| Crystal | Space group | Case | Method | Result |
|---|---|---|---|---|
| orthorhombic MoTi | Cmmm | - | PBEsol | density of electronic states g(E) within roughly 0.2 eV on either side of the Fermi level 1.139 states/eV per atom; mean Fermi speed 4.635 10⁵ m/s; shear modulus (VRH average) 51.09 GPa; aggregate Young's modulus Y (VRH) 140.7 GPa; νH 0.377; vL (polycrystal) 5.767 km/s |
| trigonal GeTiCSn | P3m1 | - | PBEsol | mean atomic volume 18.2 Å³/atom |
| tetragonal ordered ZnSe0.5S0.5 | P-4m2 | -1% biaxial strain in the (001) plane | PBEsol | mean atomic volume 20.6 Å³/atom |
| rhombohedral GaScO3 | R32 | - | PBE | calculated direct band gap 3.701 eV |
| orthorhombic MnVB3 | Cmcm | - | PBE | mean atomic volume 8.0 Å³/atom |
| L12 AgPt3 | Pm-3m | - | PW91 | B0 196 GPa |
| orthorhombic TaAu3S2Te2 | Cmm2 | -0.8% biaxial strain in the (010) plane | LDA | average electron effective mass 0.25 m_e |
| orthorhombic barium metatitanate | C222_1 | +1.5% uniaxial strain along [001], other dimensions held | PET-OMat-S (machine-learned potential) | E_strained − E_unstrained 2.230 meV atom⁻¹; longitudinal stress in uniaxial tension (+) or compression (−) 3.367 GPa |